DFT results

Q: What does PBE0-D3(BJ)/SMD//B3LYP-D4 give for the aqueous oxidation of the Si-Si bond of SiHF-Si on an edge of a ten-atom cage cut from silicon and capped with H, as on a (100) face (a cluster model of silicon) by H2O2 with NH3 (3 further explicit waters, etchant at 1 mol/L, its parts already together, multistep oxidation) (remark: this method missed its lab check)?
A: The relative Gibbs energy of the pre-reactive complex (25 °C, separated reactants as zero) is 31.2 kJ/mol, the free energy ΔG of the reaction intermediate referenced to infinitely separated reactants (adduct, 25 °C) is 8.1 kJ/mol, the G_rel of TS2 (Si–O formation + Si–Si scission + O–O scission + H transfer, 25 °C, zero at isolated reactants) is 15.1 kJ/mol and the Gibbs free energy of the product complex relative to the separated reactants at 25 °C is -471.5 kJ/mol.

Task: estimate the r2SCAN meta-GGA result for Na and B co-doped wurtzite ZnO (4.17% and 4.17% of cation sites, respectively) (stress-free, one quasi-random Zn44Na2B2O48 cell, uniform polarization reversal through the layered hexagonal structure) (remark: the same calculation in r2SCAN+rVV10 missed its lab check; real films switch at far lower fields).
Answer: theoretical intrinsic coercivity from the steepest slope of the polarization-reversal path, forward 23.0 MV/cm and intrinsic coercive field from the maximum slope of the switching path, backward 22.4 MV/cm